At the optB88-vdW//rev-vdW-DF2 level, the reaction Al(C2H5)2(dmap)* → Al(C2H5)2* + dmap* on Al-terminated θ-CuAl2(001) (dmap: 1-dimethylamino-2-propoxide) (remark: this method puts whole depositions too far uphill) shows a ΔE of reaction with adsorbates at infinite separation of 0.37 eV. At the optB88-vdW//rev-vdW-DF2 level, the elementary step MoNI2* → MoNI* + I* on β-Mo2N(001) (Mo/N termination) (remark: this method puts whole depositions too far uphill) shows a ΔE of reaction with adsorbates at infinite separation of -0.53 eV.